[GGA-PBEsol] SrPdSb (strontium palladium antimonide) (P-6m2), +2% uniaxial strain along [1-100]: lowest zone-center optical phonon frequency (negative if imaginary) = 90.26 1/cm
[PET-MAD-S 1.6 (machine-learned potential)] ordered CdS0.25Se0.25Te0.5 (R3m): lowest zone-center optical phonon frequency (negative if imaginary) = 24.95 1/cm
[r²SCAN+D3(BJ)] P1 Si1 Te2 Zr2 (P-4m2): lowest zone-center optical phonon frequency (negative if imaginary) = 66.34 1/cm
[GGA-PBEsol] Sc2SiGeO7 (Cm), -0.75% biaxial strain in the (001) plane: lowest zone-center optical phonon frequency (negative if imaginary) = 115.7 1/cm, average ε∞ = 3.737, static refractive index n(0) averaged over directions = 1.933
[HSE] D022-type trinickel aluminide: lowest zone-center optical phonon frequency (negative if imaginary) = 189.3 1/cm
[r²SCAN] Fe5Sn intermetallic (P-3m1): lowest zone-center optical phonon frequency (negative if imaginary) = 140.1 1/cm
[r²SCAN] As1 In3 Sb2 (Pmm2): lowest zone-center optical phonon frequency (negative if imaginary) = 34.37 1/cm, mean κ_lat (T = 300 K) = 10.25 W/m·K, direction-averaged lattice contribution to the thermal conductivity at 300 K with every element isotopically pure = 10.28 W/m·K
[PET-MAD-S 1.6 (machine-learned potential)] Zr2TiZn intermetallic (P4/mmm) (remark: doubtful: it relaxed to a cell whose proportions differ from the given one's by over 8%): lowest zone-center optical phonon frequency (negative if imaginary) = 125.2 1/cm
[GGA-PBEsol] Br1 I1 K4 O1 (I4mm): lowest zone-center optical phonon frequency (negative if imaginary) = 41.57 1/cm
[GGA-PBEsol] Ti4Al3 intermetallic (P6/mmm): lowest zone-center optical phonon frequency (negative if imaginary) = 162.4 1/cm, phonon-limited in-plane resistivity ρab at 300 K = 34.31 micro-ohm cm, c-axis ρe-ph at 300 K = 15.68 micro-ohm cm, e-ph coupling constant = 0.276, electron mean free path λ (300 K) = 7.189 nm
[GGA-PBEsol] RuAl7 intermetallic (Fmmm): lowest zone-center optical phonon frequency (negative if imaginary) = 139.1 1/cm, e-ph coupling constant = 0.427, electron mean free path λ (300 K) = 9.398 nm
[PET-OMAD-S (machine-learned potential)] Sn5S3Se2 (C2/m): lowest zone-center optical phonon frequency (negative if imaginary) = 26.72 1/cm